DFT results

Formula  Space group  Case  Functional  Remark  Result  measured
HfMnNb₂P₂  Pmn2₁  -  RPBE  -  magnetic moment per atom 0.32 μ_B/atom  -
Al₈As₅P₃  Cm  neutral arsenic vacancy defect (site 1 of 5), 32-atom supercell, referenced to the pure elements  MACE-MPA-0 (machine-learned potential)  -  formation energy 3.31 eV  -
NaSb(001) surface  P2₁/c  5.6 Å thick layer  GGA-PBE  -  surface energy per unit area 0.18 J/m2  -
Ga2AlAs3  Imm2  neutral Al-on-Ga antisite, 30-atom cell, from the pure elements  DFT-LDA  doubtful: it includes the strain energy of another functional's geometry  formation energy -0.30 eV  -
RhRu₉  P6̄m2  -  r²SCAN  -  a-axis length 2.707 Å; unit-cell parameter c 21.39 Å  -
AlBN₂  P4̄m2  -  GGA-PBEsol  -  density 3.389 g/cm^3; mean NN distance 1.693 Å; average nearest-neighbor distance around B (CN = 4) 1.643 Å; average nearest-neighbor distance around Al (CN = 4) 1.842 Å  -
N₆Nb₂Ti₃Zr  P4/mmm  substitutional carbon on the nitrogen site (next to 6 Ti), dopant: C, 4.17%  r²SCAN  -  a-axis length 3.099 Å; unit-cell parameter c 13.05 Å; average distance from the dopant site to its 6 nearest neighbors 2.134 Å; relative variation of the volume per atom 0.183 %  -
AuGaTe₂(112̄0) surface  R3m  4.5 Å thick layer  PET-OMat-S (machine-learned potential)  -  surface energy per unit area 0.04 J/m2  -
BrClZr  P4/nmm  -  GGA-PBE  -  heat of formation -0.87 eV per atom  -
anatase-type zirconium oxide(001) surface  -  5.3 Å thick layer  HSE06@PBE  -  calculated Eg 5.59 eV  ZrO2 (phase not stated): band gap 5.8 eV (gate oxide)
HfZrSe4  C2/m  sheet, 2 layers  PET-OMat-S+D3(BJ) (machine-learned potential)  -  cleavage energy 0.46 J/m2  -
elemental ruthenium (Ru)  -  (0001) film, t ≈ 11 Å, outermost Ru atoms replaced with Mo  optB88-vdW  -  calculated Eg 0.00 eV  -
GeSi₁₄Sn  P4̄2m  neutral interstitial germanium, periodic cell with 32 atoms  GGA-PBEsol  -  calculated HOMO-LUMO energy gap ΔEHL 0.000 eV  -
sodium bismuth disulfide (NaBiS₂)  Fdd2  (100)-oriented surface, 6.1 Å thick layer  GGA-PBE  -  mean NN distance 2.653 Å; film thickness measured between the outermost atomic centers 4.059 Å; smallest interatomic separation 2.510 Å  -
FeRh2Ni  P-6m2  (11-20) surface, 5.2 Å film  GGA-PBEsol  doubtful  surface energy per unit area 2.96 J/m2  -
O₅TaV(010) surface  P2₁/m  7.4 Å thick layer  HSE  -  calculated Eg 3.08 eV  -